Computed values

clean ruthenium (0001) surface, reaction Ru(EtCp)2 → C14H17Ru* + H* (by C-H scission; Ru(EtCp)2 = bis(ethylcyclopentadienyl)ruthenium) at a full inhibitor layer of phenol (bound by phenol → C6H5O* + ½ H2; 2.5 per nm²), less one molecule per cell,, lateral cell area 1.57 nm², under 10 Pa of gas by transition-state theory on optB88-vdW//r2SCAN+rVV10 (remark: not checked against measurements; an unconfirmed saddle; assumes that the H is carried off; with estimated vibrations) => common logarithm of the net per-site reaction rate in s⁻¹ at 150 °C, competition from other reactions ignored 3.8, common logarithm of the net per-site reaction rate in s⁻¹ at 250 °C, competition from other reactions ignored 2.9, common logarithm of the net per-site reaction rate in s⁻¹ at 350 °C, competition from other reactions ignored 2.2
alpha-cristobalite SiO₂(101) with 4.9 surface Si-H sites/nm², reaction Si-H* + Hf(MeCp)2Me(OMe) → Si-OMe* + HfH(MeCp)2Me (Hf(MeCp)2Me(OMe) = methoxo(methyl)bis(methylcyclopentadienyl)hafnium), lateral cell area 1.63 nm², under 10 Pa of gas by transition-state theory on rev-vdW-DF2//r2SCAN+rVV10 (remark: this method missed its lab check on sticking probabilities; a lower path may exist) => common logarithm of the net per-site reaction rate in s⁻¹ at 150 °C, competition from other reactions ignored -13.4, common logarithm of the net per-site reaction rate in s⁻¹ at 250 °C, competition from other reactions ignored -11.7, common logarithm of the net per-site reaction rate in s⁻¹ at 350 °C, competition from other reactions ignored -10.5, common logarithm of the net per-site reaction rate in s⁻¹ at 450 °C, competition from other reactions ignored -9.6
clean tungsten (110) surface, reaction C4H9S* + H2 → BuSH + H* at a full inhibitor layer of butanethiol (bound by BuSH → C4H9S* + ½ H2; 6.1 per nm²), lateral cell area 1.48 nm², under 10 Pa of gas by transition-state theory on rev-vdW-DF2//r2SCAN+rVV10 (remark: r2SCAN+rVV10 missed its lab check on layers' densities and losses; a higher saddle may lie on the way; a lower path may exist; the loss may only thin the layer) => common logarithm of the net per-site reaction rate in s⁻¹ at 150 °C, competition from other reactions ignored -17.7, common logarithm of the net per-site reaction rate in s⁻¹ at 250 °C, competition from other reactions ignored -12.2, common logarithm of the net per-site reaction rate in s⁻¹ at 350 °C, competition from other reactions ignored -9.0, common logarithm of the net per-site reaction rate in s⁻¹ at 450 °C, competition from other reactions ignored -6.7
amorphous HfO₂ surface bearing 6.7 OH groups per nm², reaction Hf(NEtMe)4 → Hf(NEtMe)3* + NEtMe* (Hf(NEtMe)4 = tetrakis(ethylmethylamido)hafnium), lateral cell area 1.19 nm², under 10 Pa of gas by transition-state theory on ωB97M-V//r2SCAN+rVV10 (remark: r2SCAN+rVV10 missed its lab check on sticking probabilities; crowded by its periodic images; includes a rearrangement of the surface; one patch of a glass that a learned potential made; the product can fall back, so it assumes a further step that takes 1 s; with estimated vibrations) => common logarithm of the net per-site reaction rate in s⁻¹ at 150 °C, competition from other reactions ignored -14.8, common logarithm of the net per-site reaction rate in s⁻¹ at 250 °C, competition from other reactions ignored -12.1, common logarithm of the net per-site reaction rate in s⁻¹ at 350 °C, competition from other reactions ignored -11.4, common logarithm of the net per-site reaction rate in s⁻¹ at 450 °C, competition from other reactions ignored -12.6